We ran harmonic transition-state theory on r2SCAN+rVV10//rev-vdW-DF2 on CH3CH(CH)N(a) → CH3C(CH)N(a) + H(a) on CoSi2(110)-Co/Si (remark: the same calculation in rev-vdW-DF2 missed its lab check on barriers) and found that its log₁₀ of the forward rate constant kf (s⁻¹) at 200 °C is 8.0, its log₁₀ of the forward rate constant kf (s⁻¹) at 300 °C is 9.0, its log₁₀ of the forward rate constant kf (s⁻¹) at 400 °C is 9.7 and its log₁₀(k_−1/s⁻¹), reverse step, per site with θ = 1 for each reacting adsorbate, T = 300 °C is 5.9.
We ran scalar-relativistic Hartree-Fock on an isolated pair of neutral Tc and Re atoms (lowest electronic state found, head-on collision, by centre-of-mass energy) (remark: not checked against measurements) and found that its r_min(E = 300 eV) is 0.947 Å, its r_min(E = 1000 eV) is 0.718 Å and its r_min(E = 3000 eV) is 0.528 Å.
When Ti(OiPr)4 adsorbed on a free monolayer of WS2 (coverage 0.72 per nm², intact) is calculated with r2SCAN+rVV10 (remark: not checked against measurements), the adsorption energy E_ads (negative = exothermic) is -0.98 eV.
We ran DD-RSH-CAM on a C-for-La substitution in rhombohedral lanthanum aluminate in R-3c, #167 (remark: this method missed its lab check) and found that its most positive stable charge state is 1 e.
When polar Pca2₁ ZrO2 with cation-site fractions of 12.5% Y and 6.25% W (σ = 0, Zr26Y4W2O64 SQS (one configuration), homogeneous P reversal through Pbcm, O anions traversing the metal planes) is calculated with r2SCAN+rVV10 (remark: this method missed its lab check; real films switch at far lower fields), the homogeneous-switching coercive field from the path's steepest slope, forward is 15.4 MV/cm and the homogeneous-switching coercive field from the path's steepest slope, backward is 16.2 MV/cm.
We ran HSE06 on tungsten on the gallium site near the interface of a-HfO2 on a-InGaZnO4 (distance from interface 1 into the amorphous InGaZnO4: 1.4 Å) (remark: one site in one model; one charge is only metastable; the glass itself may hold the carrier; includes a wider rearrangement of the stack) and found that its (+3/+2) charge transition level above the VBM of amorphous InGaZnO4 is 3.46 eV.
When interstitial H in a non-crystalline In-Si-Zn mixed oxide (In:Si:Zn = 3:1:2 by moles of metal) (realization no. 6 of the 145-atom cell, electron chemical potential at the CBM, atomic reference ½H2) is calculated with HISS (remark: a learned potential made the glass; not checked against measurements; includes a lasting rearrangement of the glass), the formation energy of a hydroxyl with two nearby trapped electrons at the most stable site in charge state -1 is -0.71 eV.
We ran r2SCAN+rVV10 on the reaction O-GaEt2* + N2H4 → O-GaEt(NHNH2)* + C2H6 (co-reactant's ligand exchange; following O-H* + GaEt3 → O-GaEt2* + C2H6; the grafted Ga is bonded to one O and one OH of the surface) on α-cristobalite SiO2(101) with a single-silanol density of 4.9 nm⁻² (1.63 nm² surface cell) (remark: this method missed its lab check on barriers) and found that its E_act (adsorbed reactants → TS) is 1.14 eV, its relative energy of the TS (separated reactants = 0) is -0.04 eV and its E(TS) − E(adsorbed products) is 0.94 eV.
When initially bare Mo(211), after adsorbing 12.4 S per nm² (0.97 nm² cell) is calculated with r2SCAN+rVV10 (remark: a rebuilt layer, which a real surface needn't reach; r2SCAN+rVV10's magnetism here may be an artefact), the mean net atomic charge (Bader) before modification, surface Mo that gains 1 added S neighbours is 0.07 e, the average Bader charge on surface Mo atoms with 1 added S, after surface modification is 0.18 e, the mean Mo–Mo back-bond length before modification, for back bonds that stay intact, surface Mo bonded to 1 of the added S is 2.714 Å and the mean bond distance from surface Mo carrying 1 added S to its back-bonded Mo neighbours, intact bonds, after modification is 2.719 Å.
When cleavage through a sheet of Nb on Mo sites in the (001) plane of MoSi2 in I4/mmm (C11b structure, 2.44 Nb per nm² or 1 per 4 primitive cells of the plane, neutral cell, cut between atomic planes 1.33 Å apart, with Si outermost on both sides, with Nb on the relaxed surface after cleaving) is calculated with r2SCAN, the net Bader charge of niobium is 0.87 e, the shortest Nb-Si interatomic distance is 2.57 Å and the Nb height above the topmost host atom is -0.97 Å.
We ran RPBE on rescaled rev-vdW-DF2 geometries on B diffusion away from the bulk at the Al-terminated NiAl(100) surface (1.5 at./nm² of B, subsurface-to-surface migration between the most stable sites, starting depth up to 2.15 Å) (remark: not checked against measurements; a host atom moved far off its site; metastable, as a structure with a displaced host atom lies lower; the saddle leads to a state with a displaced host atom) and found that its ZPE-uncorrected overall barrier is 0.34 eV.
When an O vacancy with added H and F near the interface of amorphous HfO2 on amorphous SiO2 (1.2 Å into the amorphous HfO2 from interface 1) is calculated with HSE06 (remark: one site in one model; shallow levels aren't counted), the equilibrium charge state for EF = E_VBM of a-HfO2 is 2 e and the stable defect charge for the Fermi level at the bottom of the conduction band of amorphous HfO2 is 0.00 e.
We ran HSE06 on an O vacancy with 2 neighboring O replaced by 2 N, near the a-Al2O3/a-SiO2 interface (distance from interface 1 into the amorphous Al2O3: 1.2 Å) (remark: one site in one model) and found that its total spin magnetisation in charge state -3 is 1 Bohr magnetons and its largest Hirshfeld atomic magnetic moment, on Al, in charge state -3 is 0.29 Bohr magnetons.
When an intermediate in the gas-phase formation of Ta(C2H5)(CH3)2Cl2 and Zn(C2H5)(CH3) from Ta(CH3)3Cl2 and Zn(C2H5)2 via ligand exchange (off-path singlet with both the original and the newly formed bonds) is calculated with PBE0-D3(BJ)//ωB97X-D3(BJ) (remark: not checked against measurements), the enthalpy minus the summed enthalpies of the isolated reactants, all at 298 K is 15.3 kJ/mol.
We ran r2SCAN on vacancy-assisted Co migration in rhodium silicide in Pnma, #62 (substitutional on the Si site, paired with a Si vacancy, b < a < c setting) (remark: not checked against measurements; activation energies built on it missed their lab check) and found that its migration energy along [010] is 0.63 eV, its upper bound on the migration barrier for three-dimensional diffusion is 1.67 eV and its highest saddle-point energy for solute jumps, relative to the most stable solute–vacancy pair is 0.27 eV.
When the aqueous cleavage of the Mo-O bond of MoO2(OH)-OMoO2OH (a cluster model of MoO3) by H2SO4 (3 further explicit waters, etchant at 1 mol/L, its parts already together, a path on which the metal first binds the new group) is calculated with LC-ωPBE-D3(BJ)/SMD//B3LYP-D4 (remark: this method missed its lab check; the metal has fewer neighbors than in many solids, so may react far more easily than its film; the metal may hold too few waters; ωB97M-V's barriers on metals are below measured ones; forms with a further bridge, which can be much lower, were left out), the log10 of the pseudo-first-order Eyring rate constant per bond in s⁻¹ at 25 °C and 1 mol/L preassociated etchant is 5.5.
We ran r2SCAN on an O atom (neighbours Ga at 2.03 Å (which has 4 O), Zn at 2.03 Å (4 O), In at 2.13 Å (4 O), In at 2.20 Å (6 O); 2.61 Å from the defect) at an O vacancy with one H 3.1 Å away (charge 0; as H on metal; the missing O was bonded to 2 In and 2 Ga; the metals nearest to the vacant site are Zn at 2.2 Å, In at 2.2 Å, In at 2.3 Å, In at 2.5 Å and Ga at 3.6 Å) in amorphous InGaZnO_x (In/Ga/Zn molar ratio 3/2/1) (remark: not checked against measurements; a learned potential made the glass; it may ionize in a larger cell; this form is never the stable one in HSE06) and found that its ¹⁷O isotropic hyperfine coupling constant is -48.6 MHz, its ¹⁷O hyperfine coupling Axx (smallest-magnitude principal value) is -40.3 MHz, its principal ¹⁷O HFCC (middle in magnitude) is -40.5 MHz and its ¹⁷O hyperfine tensor eigenvalue of greatest magnitude is -64.8 MHz.
When gaseous Ni(EtCp)2 (name: bis(ethylcyclopentadienyl)nickel) is calculated with G0W0@ωB97X-D3(BJ)//ωB97X-D3(BJ) (remark: not checked against measurements), the negative of the energy of occupied level 13 relative to vacuum, counted from the highest, degenerate levels grouped is 12.2 eV, the negative of the energy of occupied level 14 relative to vacuum, counted from the highest, degenerate levels grouped is 12.2 eV, the negative of the energy of occupied level 15 relative to vacuum, counted from the highest, degenerate levels grouped is 12.5 eV, the negative of the energy of occupied level 16 relative to vacuum, counted from the highest, degenerate levels grouped is 12.9 eV, the negative of the energy of occupied level 17 relative to vacuum, counted from the highest, degenerate levels grouped is 13.0 eV and the negative of the energy of occupied level 18 relative to vacuum, counted from the highest, degenerate levels grouped is 13.0 eV.
When the reaction BH2N(C(CH3)(NCH(CH3)2))(CH(CH3)2)* → iPr-amd* + BH2* on Cu(111) (iPr-amd: N,N'-diisopropylacetamidinate) is calculated with harmonic transition-state theory on r2SCAN+rVV10//rev-vdW-DF2 (remark: the same calculation in rev-vdW-DF2 missed its lab check on barriers; a lower, chelated state may have been missed), the log₁₀ of the forward rate constant kf (s⁻¹) at 200 °C is 1.6, the log₁₀ of the forward rate constant kf (s⁻¹) at 300 °C is 3.6 and the log₁₀ of the forward rate constant kf (s⁻¹) at 400 °C is 5.1.
When an Al-for-Y substitution paired with a Zr-for-Y substitution in C-type yttrium oxide (charge 0, spin 1/2, on the Y site with 6 O at a mean 2.28 Å and the Y site with 6 O at a mean 2.28 Å, about C1 symmetry, nucleus: Al with 4 O at 1.82 to 1.86 Å, part of the defect, 3.26 Å from the atom with the most spin) is calculated with DD-PBE0 on HSE06 geometries, the e²qQ/h of ²⁷Al is -10.6 MHz and the net spin within the atom's Voronoi cell is 0.008 electrons.
When an O atom (neighbours In at 2.08 Å (which has 5 O), In at 2.10 Å (4 O), In at 2.27 Å (4 O), In at 2.30 Å (5 O); 2.69 Å from the defect) at an O vacancy (charge 0; the missing O was bonded to 3 In and 1 Zn; nearest metals Zn at 1.5 Å, In at 2.1 Å, In at 2.1 Å, In at 2.6 Å and In at 3.5 Å) in amorphous InGaZnO_x (In/Ga/Zn molar ratio 2/1/1) is calculated with r2SCAN (remark: not checked against measurements; a learned potential made the glass; it may ionize in a larger cell; with the core hole its sign may differ), the initial-state contribution to the O 1s binding energy shift from the average over O atoms in the defect-free film is 0.74 eV and the change in the atom's initial-state O 1s binding energy on introducing the defect is 0.41 eV.
When non-polar orthorhombic (Pbcn) HfO2 with C on 1.56% of the anion sites and compensating vacancies on 1.56% of the O sites (Hf32CO62 periodic cell, no epitaxial constraint, relaxed lattice) is calculated with HSE06 on r2SCAN+rVV10 geometries (remark: not checked against measurements), the ΔE_HOMO relative to the polar Pca2_1 phase, aligned at the anions is 0.16 eV and the E_CBM − E_CBM(polar Pca21 phase), aligned at the anions is -0.57 eV.
We ran optB86b-vdW on r2SCAN geometries on a Li-for-Si substitution in dinickel silicide in Pnma, #62 (remark: not checked against measurements) and found that its solution energy of Li relative to bulk Li and bulk Si is 0.86 eV.
When a F-for-O substitution paired with a Zr-for-Hf substitution in baddeleyite-type hafnium oxide (charge 0, spin 1/2, on the O site with 3 Hf at a mean 2.08 Å, about C1 symmetry, nucleus: Zr with 6 O at 2.13 to 2.27 Å and 1 F at 2.22 Å, part of the defect and with the most spin) is calculated with PBEsol on HSE06 geometries, the net spin within the atom's Voronoi cell is 0.396 electrons.
When the reaction AlH3(N(CH3)3)* → AlH2(N(CH3)3)* + H* on Al-terminated RuAl(100) precovered with 3.1 (Cp) per nm² (1.61 nm² surface supercell) is calculated with rev-vdW-DF2, the aluminum-hydrogen distance in the activated complex (bond being broken) is 2.60 Å, the rigid-slab imaginary frequency at the first-order saddle point, given as a positive number is 898 cm^-1, the net QTAIM charge on the adsorbate in the transition state is -1.12 e and the ZPE correction to the forward barrier is -0.10 eV.
When substitutional Sn on the Ti site in amorphous Ti42C17N41 (avg. over sites) is calculated with PBEsol on r2SCAN geometries (remark: not checked against measurements; a learned potential made the glass; some hops differ from the host atom's; sites were chosen for an easy hop of the host's atom), the binding energy with an adjacent titanium vacancy, positive when binding is favorable is 0.39 eV.
We ran ωB97X-D3(BJ) on gaseous Pt(CO)2(NMe3)⁻ (doublet, in loosely held pieces, anion of: dicarbonyl(trimethylamine)platinum) and found that its Pt Hirshfeld charge is -0.22 e and its Hirshfeld Nα − Nβ for the Pt atom is 0.15.
When Co on In's site in bixbyite In2O3 in Ia-3 (on the In site with 6 O neighbours at a mean 2.18 Å, net spin 3 μB at charge +1 and 4 μB at charge 0, in a metastable form at charge +1) is calculated with HISS (remark: such barriers missed their lab check, and real ones can be far lower), the classical electron capture barrier at charge +1 from the configuration coordinate diagram is 0.46 eV and the non-radiative electron-capture barrier by Marcus theory, starting from charge state +1 is 1.02 eV.
When a Zn atom (bonded to 5 O; 3.14 Å from the defect) at an O vacancy (charge +2; the missing O was bonded to 3 Ga; nearest metals Ga at 2.2 Å, Ga at 2.5 Å, Ga at 2.6 Å, Ga at 3.1 Å and Zn at 3.1 Å) in amorphous ternary oxide containing gallium and zinc in a mole ratio of 5 to 1 is calculated with r2SCAN (remark: such values missed their lab check; a learned potential made the glass), the C_Q(⁶⁷Zn) is 9.3 MHz and the quadrupolar asymmetry parameter ηQ is 0.10.
When an ordered monolayer of the phosphonic acid C6H7O3P (R-PO(OH)2 → RPO3H* + ½ H2, R = phenyl) on uncoated TiC(100) substrate (grafting density 3.06 molecules/nm², 2 per simulation cell) is calculated with optB88-vdW on rev-vdW-DF2 geometries (remark: not checked against measurements; noisy by about 0.05 eV), the bare-substrate work function is 4.70 eV.
We ran r2SCAN molecular dynamics on the recoil ejection of GeH from the surface of Si0.5Ge0.5(100), with OH on each dimer's Si and H on its Ge, on alternate sides of the row (kick along the outward normal to the group GeH as a whole, which has 2 Ge-Ge and 1 Ge-Si bonds to the surface and whose Ge lies 2.09 Å below the highest atom, 1.22 nm² cell at 0 K, one trajectory after a recoil of 8.068 eV) and found that its potential energy gained by the system at time 138.87 fs is 5.84 eV and its potential energy gained by the system at time 173.37 fs is 6.12 eV.
We ran transition-state theory on PBEsol with r2SCAN+rVV10's prefactor on a single In atom adsorbed at the B step edge (triangular microfacet) of Ir(111) (remark: the same calculation in r2SCAN+rVV10 missed its lab check on barriers) and found that its step-down hop rate per path at 25 °C is 1.2e+09 s⁻¹, its step-down hop rate per path at 100 °C is 4.6e+09 s⁻¹, its step-down hop rate per path at 250 °C is 2.2e+10 s⁻¹ and its step-down hop rate per path at 400 °C is 5.2e+10 s⁻¹.